{"compound": "gas-phase reaction Cu(hfac)2(NCMe) → Cu(hfac)2 + MeCN", "system": "NCMe: acetonitrile, hfac: hexafluoroacetylacetonato", "method": "a collision-limit estimate on PBE0-D3(BJ)", "remark": "not checked against measurements; at the collision or kT/h limit", "log10 of the upper-bound first-order rate constant (s⁻¹) in the high-pressure limit at 300 °C": 13.1}
{"compound": "gas-phase reaction [B(SiH3)3]2 → 2 B(SiH3)3", "method": "a collision-limit estimate on CCSD(T)//PBE0-D3(BJ)", "remark": "not checked against measurements", "log10 of the upper-bound first-order rate constant (s⁻¹) in the high-pressure limit at 200 °C": -1.3, "log10 of the upper-bound first-order rate constant (s⁻¹) in the high-pressure limit at 300 °C": 2.6, "log10 of the upper-bound first-order rate constant (s⁻¹) in the high-pressure limit at 400 °C": 5.4}
{"compound": "gas-phase reaction HfI(OMe)3 → Hf(OMe)3 + I", "method": "a collision-limit estimate on ωB97M-V//PBE0-D3(BJ)", "remark": "not checked against measurements", "log10 of the upper-bound first-order rate constant (s⁻¹) in the high-pressure limit at 200 °C": -21.7, "log10 of the upper-bound first-order rate constant (s⁻¹) in the high-pressure limit at 300 °C": -14.6, "log10 of the upper-bound first-order rate constant (s⁻¹) in the high-pressure limit at 400 °C": -9.7}
{"compound": "the gas-phase reaction TeH(NEt2) → TeH + NEt2", "method": "a collision-limit estimate on CCSD(T)//PBE0-D3(BJ)", "remark": "not checked against measurements; spin-orbit coupling is treated only roughly", "log10 of the upper-bound first-order rate constant (s⁻¹) in the high-pressure limit at 200 °C": -0.7, "log10 of the upper-bound first-order rate constant (s⁻¹) in the high-pressure limit at 300 °C": 2.5, "log10 of the upper-bound first-order rate constant (s⁻¹) in the high-pressure limit at 400 °C": 4.7}
{"compound": "the gas-phase reaction W(CO)5 → W(CO)4 + CO", "method": "a collision-limit estimate on CCSD(T)//PBE0-D3(BJ)", "remark": "not checked against measurements", "log10 of the upper-bound first-order rate constant (s⁻¹) in the high-pressure limit at 200 °C": -1.1, "log10 of the upper-bound first-order rate constant (s⁻¹) in the high-pressure limit at 300 °C": 2.3, "log10 of the upper-bound first-order rate constant (s⁻¹) in the high-pressure limit at 400 °C": 4.6}
{"compound": "gas-phase reaction [MgH2]2 → 2 MgH2", "method": "a collision-limit estimate on r2SCAN-D4//PBE0-D3(BJ)", "remark": "not checked against measurements", "log10 of the upper-bound first-order rate constant (s⁻¹) in the high-pressure limit at 200 °C": 0.7, "log10 of the upper-bound first-order rate constant (s⁻¹) in the high-pressure limit at 300 °C": 3.3, "log10 of the upper-bound first-order rate constant (s⁻¹) in the high-pressure limit at 400 °C": 5.1}
{"compound": "gas-phase reaction LaCp3(PH3) → LaCp3 + PH3", "method": "a collision-limit estimate on ωB97M-V//PBE0-D3(BJ)", "remark": "not checked against measurements", "log10 of the upper-bound first-order rate constant (s⁻¹) in the high-pressure limit at 200 °C": 12.0, "log10 of the upper-bound first-order rate constant (s⁻¹) in the high-pressure limit at 300 °C": 12.9}
{"compound": "gas-phase reaction SnF4(PMe3) → SnF4 + PMe3", "method": "a collision-limit estimate on PBE0-D3(BJ)", "remark": "not checked against measurements", "log10 of the upper-bound first-order rate constant (s⁻¹) in the high-pressure limit at 200 °C": 2.4, "log10 of the upper-bound first-order rate constant (s⁻¹) in the high-pressure limit at 300 °C": 5.2, "log10 of the upper-bound first-order rate constant (s⁻¹) in the high-pressure limit at 400 °C": 7.1}
{"compound": "gas-phase reaction CuCp(CO) → CuCp + CO", "method": "a collision-limit estimate on PBE0-D3(BJ)", "remark": "not checked against measurements", "log10 of the upper-bound first-order rate constant (s⁻¹) in the high-pressure limit at 200 °C": -4.6, "log10 of the upper-bound first-order rate constant (s⁻¹) in the high-pressure limit at 300 °C": -0.7, "log10 of the upper-bound first-order rate constant (s⁻¹) in the high-pressure limit at 400 °C": 2.1}
{"compound": "gas-phase reaction Cu(thd)2 → Cu(thd) + thd", "system": "thd: 2,2,6,6-tetramethyl-3,5-heptanedionato", "method": "a collision-limit estimate on ωB97M-V//PBE0-D3(BJ)", "remark": "not checked against measurements", "log10 of the upper-bound first-order rate constant (s⁻¹) in the high-pressure limit at 200 °C": -12.9, "log10 of the upper-bound first-order rate constant (s⁻¹) in the high-pressure limit at 300 °C": -6.8, "log10 of the upper-bound first-order rate constant (s⁻¹) in the high-pressure limit at 400 °C": -2.6}
{"compound": "gas-phase reaction [AlH2(OH)]2 → 2 AlH2(OH)", "method": "a collision-limit estimate on ωB97M-V//PBE0-D3(BJ)", "remark": "not checked against measurements", "log10 of the upper-bound first-order rate constant (s⁻¹) in the high-pressure limit at 200 °C": -6.2, "log10 of the upper-bound first-order rate constant (s⁻¹) in the high-pressure limit at 300 °C": -1.8, "log10 of the upper-bound first-order rate constant (s⁻¹) in the high-pressure limit at 400 °C": 1.2}
{"compound": "the gas-phase reaction BMe2(O2CH) → BMe2 + O2CH", "method": "a collision-limit estimate on r2SCAN-D4//PBE0-D3(BJ)", "remark": "not checked against measurements", "log10 of the upper-bound first-order rate constant (s⁻¹) in the high-pressure limit at 200 °C": -34.4, "log10 of the upper-bound first-order rate constant (s⁻¹) in the high-pressure limit at 300 °C": -24.8, "log10 of the upper-bound first-order rate constant (s⁻¹) in the high-pressure limit at 400 °C": -18.1}
{"compound": "gas-phase reaction Ti(iPr)(NMe2)3 → Ti(NMe2)3 + iPr", "method": "a collision-limit estimate on r2SCAN-D4//PBE0-D3(BJ)", "remark": "not checked against measurements", "log10 of the upper-bound first-order rate constant (s⁻¹) in the high-pressure limit at 200 °C": -4.6, "log10 of the upper-bound first-order rate constant (s⁻¹) in the high-pressure limit at 300 °C": -0.4, "log10 of the upper-bound first-order rate constant (s⁻¹) in the high-pressure limit at 400 °C": 2.6}
{"compound": "gas-phase reaction TiCp(NMe2)3 → Ti(NMe2)3 + Cp", "method": "a collision-limit estimate on ωB97M(2)//PBE0-D3(BJ)", "remark": "not checked against measurements", "log10 of the upper-bound first-order rate constant (s⁻¹) in the high-pressure limit at 200 °C": -19.3, "log10 of the upper-bound first-order rate constant (s⁻¹) in the high-pressure limit at 300 °C": -12.3, "log10 of the upper-bound first-order rate constant (s⁻¹) in the high-pressure limit at 400 °C": -7.5}
{"compound": "gas-phase reaction PPh3 → PPh2 + Ph", "method": "a collision-limit estimate on PBE0-D3(BJ)", "remark": "not checked against measurements", "log10 of the upper-bound first-order rate constant (s⁻¹) in the high-pressure limit at 200 °C": -15.8, "log10 of the upper-bound first-order rate constant (s⁻¹) in the high-pressure limit at 300 °C": -9.4, "log10 of the upper-bound first-order rate constant (s⁻¹) in the high-pressure limit at 400 °C": -4.9}
{"compound": "gas-phase reaction SiCl3(NHEt) → SiCl3 + NHEt", "method": "a collision-limit estimate on CCSD(T)//PBE0-D3(BJ)", "remark": "not checked against measurements", "log10 of the upper-bound first-order rate constant (s⁻¹) in the high-pressure limit at 200 °C": -29.2, "log10 of the upper-bound first-order rate constant (s⁻¹) in the high-pressure limit at 300 °C": -20.7, "log10 of the upper-bound first-order rate constant (s⁻¹) in the high-pressure limit at 400 °C": -14.8}